Simulation summary

Ge2 Sn1 in I4₁/amd, #141; PET-MAD-S 1.6 (machine-learned potential) (remark: metallic, and in good metals electrons carry most of the heat; the lattice part leaves out scattering by electrons, so may be too high); mean lattice thermal conductivity at 300 K: 20.55 W/(m K); lattice thermal conductivity across the c axis at 300 K: 22.27 W/(m K); lattice thermal conductivity along the c axis at 300 K: 17.11 W/(m K); mean lattice thermal conductivity at 300 K with a single isotope of each element: 22.07 W/(m K)
Ba1 Cu1 S3 Sc1 in Cmcm, #63; PET-MAD-S 1.6 (machine-learned potential); mean lattice thermal conductivity at 300 K: 3.031 W/(m K); mean lattice thermal conductivity at 300 K with a single isotope of each element: 3.050 W/(m K)
2H delafossite silver aluminum oxide; PET-OMAD-S (machine-learned potential); mean lattice thermal conductivity at 300 K: 39.16 W/(m K); lattice thermal conductivity across the c axis at 300 K: 42.20 W/(m K); lattice thermal conductivity along the c axis at 300 K: 33.06 W/(m K); mean lattice thermal conductivity at 300 K with a single isotope of each element: 39.61 W/(m K)
Li1 Os1 Si1 Ta1 in F-43m, #216; r²SCAN; mean lattice thermal conductivity at 300 K: 28.76 W/(m K); mean lattice thermal conductivity at 300 K with a single isotope of each element: 29.18 W/(m K)